first saddle point for oxidation of the Si-Si bond of Si(SiH₃)(OH)₂-SiH₃, a cluster model of silicon, by the HO₂⁻ anion in water, 6 further explicit waters, etchant at 1 mol/L, multistep oxidation; at this point: Si-O forms
functional: ωB97M-V/SMD//B3LYP-D4
Si-Si WBO (bond to leaving group): 0.85
IAO partial charge of the central Si: 1.11 e
IAO-derived partial atomic charge on the Si being displaced: 0.24 e
WBI of the forming Si–O bond: 0.26

first transition state in the aqueous oxidation of the Si-Si bond of SiF3-SiH2SiH3 (a cluster model of silicon) by peracetic acid, 3 further explicit waters, etchant at 1 mol/L, multistep oxidation; at this point: Si-O forms and H transfer
functional: ωB97M-V/SMD//B3LYP-D4
Si-Si WBO (bond to leaving group): 0.91
IAO partial charge of the central Si: 1.65 e
IAO-derived partial atomic charge on the Si being displaced: 0.13 e
WBI of the forming Si–O bond: 0.28

first intermediate in the aqueous cleavage of the Si-Si bond of SiH2-SiH2 in the ring SiH2(SiH2)5 (a cluster model of amorphous silicon) by F⁻, 3 further explicit waters, etchant at 1 mol/L, associative path; at this point: adduct
functional: ωB97M-V/SMD//B3LYP-D4
Si-Si WBO (bond to leaving group): 0.97
IAO partial charge of the central Si: 0.48 e
IAO-derived partial atomic charge on the Si being displaced: 0.17 e
Wiberg bond index of the newly formed Si–F bond: 0.24

first transition state in the aqueous oxidation of the Si-Si bond of SiF2-Si on an edge of a ten-atom cage cut from silicon and capped with H, as on a (100) face (a cluster model of silicon) by H2O2 with HCl, 3 further explicit waters, etchant at 1 mol/L, its parts already together, multistep oxidation; at this point: Si-O forms and H transfer
functional: ωB97M-V/SMD//B3LYP-D4
Si-Si WBO (bond to leaving group): 0.90
IAO partial charge of the central Si: 1.19 e
IAO-derived partial atomic charge on the Si being displaced: -0.03 e
WBI of the forming Si–O bond: 0.36

first transition state in the aqueous cleavage of the Si-Si bond of SiF3-Si(GeH3)3 (a cluster model of SiGe) by water, 3 further explicit waters, in pure water, associative path; at this point: Si-O forms and H transfer
functional: ωB97M-V/SMD//B3LYP-D4
Si-Si WBO (bond to leaving group): 0.88
IAO partial charge of the central Si: 1.70 e
IAO-derived partial atomic charge on the Si being displaced: -0.14 e
WBI of the forming Si–O bond: 0.25

the fifth intermediate in the aqueous oxidation of the Si-Si bond of SiF3-SiF3 (a cluster model of silicon) by H2O2, 3 further explicit waters, etchant at 1 mol/L, multistep oxidation; at this point: adduct
functional: ωB97M-V/SMD//B3LYP-D4
Si-Si WBO (bond to leaving group): 0.77
IAO partial charge of the central Si: 1.60 e
IAO-derived partial atomic charge on the Si being displaced: 1.49 e

transition state in the aqueous oxidation of the Si-Si bond of SiH(SiH3)2-SiH3 (a cluster model of silicon) by H2O2 with H3O⁺, 3 further explicit waters, etchant at 1 mol/L, its parts already together, one-step oxidation; at this point: 2 Si-O bonds form, Si-Si breaks, O-O breaks and 3 H transfers
functional: ωB97M-V/SMD//B3LYP-D4
Si-Si WBO (bond to leaving group): 0.83
IAO partial charge of the central Si: -0.01 e
IAO-derived partial atomic charge on the Si being displaced: 0.57 e
WBI of the forming Si–O bond: 0.11

first transition state in the aqueous oxidation of the Si-Si bond of SiH(OH)-SiH2 in the ring SiH(OH)(SiH2)5 (a cluster model of amorphous silicon) by H2O2, 3 further explicit waters, etchant at 1 mol/L, multistep oxidation; at this point: Si-O forms and 3 H transfers
functional: ωB97M-V/SMD//B3LYP-D4
Si-Si WBO (bond to leaving group): 0.89
IAO partial charge of the central Si: 0.81 e
IAO-derived partial atomic charge on the Si being displaced: 0.14 e
WBI of the forming Si–O bond: 0.38